Computed values

formula & symmetry & system & theory & result \\
\hline
CaFe2PAs & P3m1 & at 4 GPa & DFT-PBE & a 3.811 Å; unit cell dimension c 6.658 Å; calculated density 5.110 g/cc; ⟨d$_{NN}$⟩ 2.357 Å; avg. 1NN shell distance (Fe site) 2.408 Å \\
CoNi$_{3}$Si$_{8}$ & Pm$\bar{3}$m & - & DFT-PBE & a 5.407 Å; calculated density 4.828 g/cc; ⟨d$_{NN}$⟩ 2.329 Å; shortest Si nearest-neighbour distance 2.323 Å; longest Si–X distance (X = first-shell neighbor) 2.348 Å \\